Computed values

We ran B3LYP-D4/C-PCM on the second intermediate in the cleavage of the Si–Ge bond of the SiGe cluster model Si(GeH$_{3}$)(OH)$_{2}$-GeH$_{3}$ by HF$_{2}$⁻ in aqueous solution (6 further explicit waters, etchant at 1 mol/L, associative path; at this point: with the bond broken and a new group on the center) and found that its Si-Ge distance (bond to the leaving group) is 4.188 Å, its Si-F distance (new bond) is 1.626 Å and its angle between the new bond and the bond to the leaving group is 148 degrees.
When IM2 in H2O-driven scission of the Si–Ge bond of the SiGe model cluster Si(OH)$_{2}$F–GeH$_{3}$ in water (3 further explicit waters, in pure water, associative path; at this point: with the bond broken and a new group on the center) is calculated with B3LYP-D4/C-PCM, the Si-Ge distance (bond to the leaving group) is 4.483 Å.
We ran B3LYP-D4/C-PCM on the first transition state in the aqueous oxidation of the Si-Ge bond of Si(OH)3-GeH3 (a cluster model of SiGe) by H2O2 with NH3 (3 further explicit waters, etchant at 1 mol/L, its parts already together, multistep oxidation; at this point: Si-O forms) and found that its Si-Ge distance (bond to the leaving group) is 2.387 Å, its magnitude of the imaginary frequency is 148 cm-1, its Si-O distance (forming bond) is 2.372 Å and its angle between the forming bond and the bond to the leaving group is 77 degrees.
When TS1 for Si–Ge cleavage by HF in the SiGe cluster model Si(OH)$_{3}$-Ge(GeH$_{3}$)$_{3}$ in aqueous solution (3 further explicit waters, etchant at 1 mol/L, associative path; at this point: Si-F forms and 2 H transfers) is calculated with B3LYP-D4/C-PCM, the Si-Ge distance (bond to the leaving group) is 2.405 Å, the magnitude of the imaginary frequency is 405 cm-1, the Si-F distance (forming bond) is 1.899 Å and the angle between the forming bond and the bond to the leaving group is 86 degrees.
We ran B3LYP-D4/C-PCM on the second intermediate in the aqueous oxidation of the Si-Ge bond of Si(GeH3)(OH)F-GeH3 (a cluster model of SiGe) by HO2⁻ (3 further explicit waters, etchant at 1 mol/L, multistep oxidation; at this point: with the bond broken and a new group on the center) and found that its Si-Ge distance (bond to the leaving group) is 5.495 Å.
When the second TS in the oxidation of the Si-Ge linkage of the Si(GeH$_{3}$)$_{2}$(OH)-GeH$_{3}$ SiGe cluster by H$_{2}$SO$_{5}$ in aqueous solution (3 further explicit waters, etchant at 1 mol/L, its parts already together, multistep oxidation; at this point: Ge-O forms, Si-Ge breaks, O-O breaks and 2 H transfers) is calculated with B3LYP-D4/C-PCM, the Si-Ge distance (bond to the leaving group) is 2.461 Å and the magnitude of the imaginary frequency is 348 cm-1.
We ran B3LYP-D4/C-PCM on the reaction intermediate for cleavage of the Si–Ge bond in Si(GeH$_{3}$)(OH)$_{2}$-GeH$_{3}$ (SiGe cluster model) by HF in aqueous solution (1 further explicit water, etchant at 1 mol/L, associative path; at this point: adduct) and found that its Si-Ge distance (bond to the leaving group) is 2.397 Å, its Si-F distance (new bond) is 1.756 Å and its angle between the new bond and the bond to the leaving group is 89 degrees.